First-principles data

Q: What does r2SCAN+SOC give for Br substituting for Te in rock-salt GaTe [Fm-3m] (1 in 27) (remark: doubtful)?
A: The N(E) within ~0.4 eV of E_F is 0.454 states/eV per atom.

Task: estimate the HSE06 result for O substituting for F (next to 1 Co and 2 Mg) in MgCoF4 [Cmmm] (under +1% of biaxial strain in the (001) plane ({001} on the underlying tetragonal axes), 6.25% O) (remark: doubtful: the result may have an error that comes from the set-up or the analysis).
Answer: maximum spin magnetic moment on a single atom 2.874 μ_B

Q: What does r²SCAN give for a neutral tellurium-on-zinc antisite (site 2 of 3) in Mg3Zn3S2Te4 [Cm, No. 8] (vs. pure elements, 36 atoms/cell)?
A: The E_form is 2.99 eV.

Q: What does AM05 give for La4CoBi2 [Cmmm, No. 65]?
A: The V/N is 29.5 Å^3/atom.

Task: estimate the r²SCAN result for Ti3Hf2C2N3 [Imm2].
Answer: N(E) within ~0.4 eV of E_F 0.339 states/eV per atom

Q: What does HSE12s give for NiCu6 [P-1, No. 2]?
A: The N(E) within ~0.4 eV of E_F is 0.264 states/eV per atom.

Q: What does r²SCAN give for a neutral iron vacancy defect (site 2 of 6) in Fe14CoNi [Cmmm, No. 65] (vs. pure elements, 32 atoms/cell)?
A: The E_form is 2.15 eV.

Q: What does PBEsol give for MgLu2B6 [P6/mmm, No. 191]?
A: The Debye characteristic temperature from elastic data is 694.2 K.

Q: What does r²SCAN give for neutral interstitial nitrogen in cobalticyanic acid [P-31m, No. 162] (supercell size: 32 atoms)?
A: The maximum change in position of a host atom is 0.165 Å.

Task: estimate the HSE06+D3(BJ) result for substitutional vanadium on the niobium site in 2H-niobium(IV) sulfide (1 out of 8) (remark: doubtful: the cells may be in different spin or electronic states, so their differences needn't come from the stated change).
Answer: N(E) within ~0.4 eV of E_F 0.173 states/eV per atom

Q: What does HSE12s give for a neutral scandium vacancy defect (6-fold site) in Sc3Fe4Ge2Si2 [Immm, No. 71] (supercell size: 33 atoms) (remark: not the ground state; doubtful: the run may have ended in a false, metastable or unconverged electronic or spin state)?
A: The N(E) within ~0.4 eV of E_F is 0.345 states/eV per atom, the spin polarization P close to the Fermi level is -26.23 %, the total spin magnetic moment of the cell is 34.76 μ_B and the maximum spin magnetic moment on a single atom is 3.260 μ_B.

Q: What does HSEsol give for KP2BiSe6 [P21]?
A: The calculated maximum gap around the Fermi energy is 2.588 eV and the calculated occupied-unoccupied gap is 2.588 eV.

Q: What does PET-MAD-S 1.6 (machine-learned potential) give for Ba2Mg2Au2Si3Ge [C2, No. 5]?
A: The ΔE_f is -0.53 eV/atom.

Task: estimate the PBEsol result for a neutral Nb-on-Mo antisite (next to 8 Mo) in Ti2NbMo5 [I4/mmm] (32-atom cell).
Answer: N(E) within ~0.4 eV of E_F 0.997 states/eV per atom

Q: What does rev-vdW-DF2 give for CrSb3SeS7 [R3m, No. 160]?
A: The ΔE_f is -0.38 eV/atom.

Task: estimate the HSE06 result for PbF3 [I4/mmm].
Answer: V/N 22.9 Å^3/atom